Computed values

Compound, Symmetry, Method, Remark, Average volume per atom [Å³ per atom]
BaFeRhO6, P312, DFT-PBEsol, doubtful, 13.7